| Formula | System | Functional | Remark | Result |
|---|---|---|---|---|
| clean (110) facet of W | reaction MoF6 → MoF5* + F* at a full inhibitor layer of ethanol (bound by EtOH → C2H5O* + ½ H2; 6.7 per nm²), less one molecule per cell,, 1.48 nm² supercell, gas pressure 10 Pa | transition-state theory on optB88-vdW//r2SCAN+rVV10 | not checked against measurements; each molecule is taken to wait as the bound ion; from a constrained structure, not a true saddle; the adsorbed precursor is ionized, so this holds only at about one per cell; the inhibitors move aside, over an unknown barrier; the reference layer relaxed to a lower form; the top may be a constrained point on the way into the layer; with estimated vibrations | base-10 logarithm of the per-site net rate in s⁻¹ at 250 °C, assuming no competing reactions -0.4; base-10 logarithm of the per-site net rate in s⁻¹ at 400 °C, assuming no competing reactions -0.6; base-10 logarithm of the per-site net rate in s⁻¹ at 550 °C, assuming no competing reactions -1.7 |
| fluorine-functionalized amorphous HfO2 at a coverage of 6.7 F/nm² | reaction Ru(tmm)(CO)3 → Ru(tmm)(CO)2* + CO (Ru(tmm)(CO)3 = tricarbonyl(trimethylenemethane)ruthenium) at a full inhibitor layer of aniline (bound by aniline → aniline*; 3.3 per nm²), 1.19 nm² supercell, gas pressure 10 Pa | transition-state theory on r2SCAN+rVV10 | not checked against measurements; from a constrained structure, not a true saddle; one patch of a glass that a learned potential made; the slab has a lower form; with estimated vibrations | base-10 logarithm of the per-site net rate in s⁻¹ at 150 °C, assuming no competing reactions -24.5; base-10 logarithm of the per-site net rate in s⁻¹ at 250 °C, assuming no competing reactions -20.1; base-10 logarithm of the per-site net rate in s⁻¹ at 350 °C, assuming no competing reactions -17.0 |
| fluorine-functionalized amorphous SiO2 at a coverage of 4.1 F/nm² | reaction MoOCl4 → MoOCl4* (with its Mo=O added across a bond of the surface's Si, which opens), 1.45 nm² supercell, gas pressure 10 Pa | transition-state theory on HSE06-D3(BJ)//r2SCAN+rVV10 | r2SCAN+rVV10 missed its lab check on sticking probabilities; a higher saddle may lie on the way; one patch of a glass that a learned potential made; the product can fall back, so it assumes a further step that takes 1 s; the slab has a lower form; with estimated vibrations | base-10 logarithm of the per-site net rate in s⁻¹ at 150 °C, assuming no competing reactions -15.1; base-10 logarithm of the per-site net rate in s⁻¹ at 250 °C, assuming no competing reactions -14.9; base-10 logarithm of the per-site net rate in s⁻¹ at 350 °C, assuming no competing reactions -14.7; base-10 logarithm of the per-site net rate in s⁻¹ at 450 °C, assuming no competing reactions -14.6 |
| clean (111) facet of Cu | reaction [C6H6N]* + HfCp2Me2 → Me* + [C6H6N]Hf(C5H5)2Me (HfCp2Me2 = bis(cyclopentadienyl)dimethylhafnium) at a full inhibitor layer of aniline (bound by aniline → C6H6N* + ½ H2; 5.4 per nm²), less one molecule per cell,, 1.48 nm² supercell, gas pressure 10 Pa | transition-state theory on rev-vdW-DF2//r2SCAN+rVV10 | not checked against measurements; a surface atom is drawn up, over an unknown barrier; an inhibitor lifts off the surface, over an unknown barrier; from a constrained structure, not a true saddle; with estimated vibrations | base-10 logarithm of the per-site net rate in s⁻¹ at 150 °C, assuming no competing reactions -14.3; base-10 logarithm of the per-site net rate in s⁻¹ at 250 °C, assuming no competing reactions -12.0; base-10 logarithm of the per-site net rate in s⁻¹ at 350 °C, assuming no competing reactions -10.3 |
| clean TiN(100) | reaction Ru(tmm)(CO)3 → Ru(tmm)(CO)2* + CO* (Ru(tmm)(CO)3 = tricarbonyl(trimethylenemethane)ruthenium) at a full inhibitor layer of diethyl disulfide (bound by Et2S2 → 2 C2H5S*; 2.8 per nm²), 1.78 nm² supercell, gas pressure 10 Pa | transition-state theory on r2SCAN+rVV10 | not checked against measurements; its electronic state is in doubt; the product can fall back, so it assumes a further step that takes 1 s; with estimated vibrations | base-10 logarithm of the per-site net rate in s⁻¹ at 150 °C, assuming no competing reactions -25.9; base-10 logarithm of the per-site net rate in s⁻¹ at 250 °C, assuming no competing reactions -21.5; base-10 logarithm of the per-site net rate in s⁻¹ at 350 °C, assuming no competing reactions -19.6 |
| clean (0001) facet of Ru | reaction C8H17S* → C8H17* + S* at a full inhibitor layer of 1-octanethiol (bound by OctSH → C8H17S* + ½ H2; 5.7 per nm²), slab cell with a surface area of 1.57 nm² | transition-state theory on r2SCAN+rVV10 | this method missed its lab check on layers' densities and losses; the loss may only thin the layer; the product can fall back, so it assumes a further step that takes 1 s; the products may lie far above their lowest places; with estimated vibrations | base-10 logarithm of the per-site net rate in s⁻¹ at 150 °C, assuming no competing reactions -5.2; base-10 logarithm of the per-site net rate in s⁻¹ at 250 °C, assuming no competing reactions -4.2; base-10 logarithm of the per-site net rate in s⁻¹ at 350 °C, assuming no competing reactions -3.6; base-10 logarithm of the per-site net rate in s⁻¹ at 450 °C, assuming no competing reactions -3.1 |